- substitutional Cl at the O site in low-density amorphous InGaZnO₄ (ρ = 5.24 g/cm³), O site, first shell in the undefected cell: 2 Ga at 1.86, 1.90 Å + 2 Zn at 2.03, 2.27 Å: r²SCAN (remark: a learned potential made the glass; not checked against measurements; one site in one model; the ion has left its site, so it's more like an interstitial near a neutral vacancy; a lower form of another sort isn't counted) (+/-) transition level below the conduction band -0.34 eV
- FE BaTiO₃ (tetragonal, P4mm, (001) orientation) between the Co-terminated faces of two CoAl(001) electrodes shorted together, 16 cation planes thick, ending in TiO2 below and BaO above, CsCl-type CoAl strained to fit the film, abrupt single-domain model, polarized away from the top interface: r2SCAN+rVV10 (remark: the same calculation in HSE06 missed its lab check; sensitive to spin; carriers spilled into the film in r2SCAN+rVV10, so barriers and fields reflect a pinned band edge, not the interface) electron SBH at the interface on the tail side of the polarization vector 0.52 eV, conduction-band offset from the electrode Fermi level (P toward the interface) -0.06 eV, φ_Bp at the interface where P points from the electrode into the film 1.69 eV, p-type SBH (polarization into the interface) 2.28 eV
- alpha-quartz SiO₂ (space group P3₂21), Sc incorporated on the Si sublattice, lowest formation energy configuration for each q: HSE06 (remark: the supercell may bias an open shell's anisotropy; not checked against measurements) formation energy change ΔE_form of the defect in charge state 0 for a -1.5% hydrostatic change in cell volume 70 meV, formation energy change ΔE_form of the defect in charge state 0 for a +1.5% hydrostatic change in cell volume -67 meV, E_form(ε_biax = -2%) − E_form(ε_biax = 0), (001) plane, q = 0 188 meV, E_form(ε_biax = +2%) − E_form(ε_biax = 0), (001) plane, q = 0 -188 meV, change in defect formation energy at -1% strain under uniaxial stress along [100] for charge state 0, most favorable orientation -6 meV, change in defect formation energy at +1% strain under uniaxial stress along [100] for charge state 0, most favorable orientation -73 meV
- a free-standing (101) film of 8 cation layers cut from polar orthorhombic (Pca21) ZrO2, polar axis c, 1×2 cell, with 3 × (F⁻ added on the positive face and O replaced by F on the negative face) per 74 Å² cell: r2SCAN+rVV10 (remark: the same calculation in HSE06 missed its lab check; the k-mesh can miss a band edge) ionisation energy from the bulk band edge (polarisation's positive face) 7.77 eV, ionization energy from the bulk VBM at the negative polar surface 6.58 eV
- gaseous AsS, name: arsenic monosulfide: ωB97M-V//ωB97X-D3(BJ) 2S+1 (ground state) 2
- a Si dangling bond (backed by three Si) near the interface of HfO2/SiO2 on Si(001) (model 2), 0.6 Å into the Si from interface 4, the lower (001) face of Si against SiO2: HISS (remark: one site in one model; the same calculation in HSE06 failed its lab check) effective U for charge state 0 1.19 eV
- wet-etch step in which HF in water breaks the Si-O bond of the SiO₂ cluster model SiF₃-OSiF₃, 3 additional explicit water molecules, 1 M etchant, associative mechanism: LC-ωPBE-D3(BJ)/SMD//B3LYP-D4 (remark: this method missed its lab check) Gibbs free energy of the reactant complex relative to the separated reactants at 25 °C 27.7 kJ/mol, Gibbs activation energy ΔG‡ of TS1 measured from the separate reactants (2 H transfers with formation of the Si-F bond, 25 °C) 28.9 kJ/mol, ΔG for forming the first intermediate, an adduct, from the separate reactants at 25 °C -14.8 kJ/mol, ΔG of TS2 vs. separated reactants (Si–O formation, 25 °C) -0.6 kJ/mol, Gibbs free energy change from the separated reactants to the second intermediate, an adduct, at 25 °C -5.3 kJ/mol, Gibbs free energy of the product complex relative to the separated reactants at 25 °C 1.1 kJ/mol
- diffusion of the Si self-interstitial in bulk tetragonal WSi2: PBEsol (remark: the same calculation in r2SCAN missed its lab check) activation barrier for migration 0.43 eV
- amorphous HfSiO4, one Kr atom: PBE0-D3(BJ) on r2SCAN+rVV10 geometries (remark: not checked against measurements; a learned potential made the glass; in some cells the top is approximate, as no saddle converged) median permeation activation energy E_P (5 cells, maximum along the most favorable pathway through the glass, measured from the free gas) 2.67 eV, 5-cell median of the bottleneck energy on the easiest diffusion path through the glass, relative to the most stable site 2.44 eV
- cubic zinc-blende GaN with 4.17% of the cations substituted by Yb, fully relaxed Ga₄₆Yb₂N₄₈ supercell, one special quasi-random structure: PBEsol (remark: not checked against measurements) lattice constant a 4.524 Å
- aqueous conversion of [Co(C4H4NO2)(H2O)5]⁺ (octahedral, quartet, ligand bound by 1 amide N) to [Co(C4H4NO2)(H2O)4]⁺ (trigonal bipyramidal, quartet, ligand bound by 1 amide N), balanced by liquid water; ligand, in any protonation state: succinimidate: PBE0-D3(BJ)/SMD//B3LYP-D4 with no outer waters (remark: not checked against measurements) standard ΔG at 25 °C 15.1 kJ/mol
- gaseous NbCl5(AsH3), name: (arsine)pentachloroniobium: binary-encounter-Bethe (BEB) theory on Hartree-Fock orbitals with an ωB97M-V threshold (remark: not checked against measurements; Hartree-Fock's electronic state may differ from DFT's) peak electron-impact TICS 23.2 Å², electron energy at the ionization cross section maximum 70 eV